DFT results

With r2SCAN+rVV10 on rescaled r2SCAN geometries, we obtain for the bound B–vacancy pair, with the vacancy on the Si site, in Mo3Si [Pm-3n] (B next to 12 Mo) (remark: not checked against measurements) a vacancy trapping energy of interstitial boron neglecting zero-point energy (positive when trapping is favorable) of 5.42 eV and an energy released when the vacancy captures an interstitial B atom (positive if exothermic, with r²SCAN zero-point correction) of 5.49 eV.

Calculations on B trapped at a vacancy of Sc in ScAl [Pm-3m] (B next to 4 Al and 3 Sc) with r²SCAN (remark: not checked against measurements; a site further from the vacancy may bind it more) yield a vacancy trapping energy of interstitial boron neglecting zero-point energy (positive when trapping is favorable) of -0.44 eV and a binding energy Eb between the vacancy and the B interstitial (zero-point vibrations included, positive if binding is favourable) of -0.38 eV.

Calculations on B trapped at a vacancy of N in Ti2CN [I41/amd] (B next to 6 Ti, one C atom moved from its own site to a site of N) with r2SCAN+rVV10 on rescaled r2SCAN geometries (remark: not checked against measurements) yield a vacancy trapping energy of interstitial boron neglecting zero-point energy (positive when trapping is favorable) of 3.91 eV and an energy released when the vacancy captures an interstitial B atom (positive if exothermic, with r²SCAN zero-point correction) of 3.93 eV.

Calculations on the bound B–vacancy pair, with the vacancy on the V site, in V2N [P-31m] (B next to 1 N) with RPBE on rescaled r2SCAN geometries (remark: not checked against measurements; the lowest interstitial has a host atom off its site, which may take a high barrier to reach; in the undisturbed crystal it would dissolve less, bind to vacancies more strongly and perhaps move faster) yield a vacancy trapping energy of interstitial boron neglecting zero-point energy (positive when trapping is favorable) of 0.25 eV and an energy released when the vacancy captures an interstitial B atom (positive if exothermic, with r²SCAN zero-point correction) of 0.28 eV.